Task: estimate the r²SCAN result for ordered W0.25Mo0.75 [P2/m].
Answer: mean on site force constant (W) 261 N/m and mean on site force constant (Mo) 239 N/m

Q: What does r²SCAN give for GaNiEr3S7 [P63]?
A: The mean on site force constant (Er) is 120 N/m, the mean on site force constant (Ni) is 92 N/m, the mean on site force constant (Ga) is 205 N/m and the mean on site force constant (S) is 129 N/m.

Task: estimate the r²SCAN result for RuBa3NaO6 [R-3c].
Answer: mean on site force constant (Na) 65 N/m, mean on site force constant (Ba) 109 N/m, mean on site force constant (Ru) 506 N/m and mean on site force constant (O) 138 N/m

Q: What does r²SCAN give for AlNd2O3N [I4mm]?
A: The mean on site force constant (Nd) is 211 N/m, the mean on site force constant (Al) is 324 N/m, the mean on site force constant (O) is 200 N/m and the mean on site force constant (N) is 178 N/m.

Q: What does r2SCAN+U give for TaMnLaSrO6 [Pc]?
A: The mean on site force constant (Sr) is 117 N/m, the mean on site force constant (La) is 175 N/m, the mean on site force constant (Mn) is 138 N/m, the mean on site force constant (Ta) is 490 N/m and the mean on site force constant (O) is 174 N/m.

Q: What does r²SCAN give for MgAlO5P [P21/c]?
A: The mean on site force constant (Mg) is 169 N/m, the mean on site force constant (Al) is 478 N/m, the mean on site force constant (P) is 1067 N/m and the mean on site force constant (O) is 370 N/m.

Q: What does r²SCAN give for SnZnBi2O6 [P21/c]?
A: The mean on site force constant (Bi) is 176 N/m, the mean on site force constant (Zn) is 104 N/m, the mean on site force constant (Sn) is 393 N/m and the mean on site force constant (O) is 144 N/m.

Task: estimate the r²SCAN result for lithium europium tetraphosphate (LiEuP4O12) [C2/c].
Answer: mean on site force constant (Li) 73 N/m, mean on site force constant (Eu) 188 N/m, mean on site force constant (P) 1027 N/m and mean on site force constant (O) 388 N/m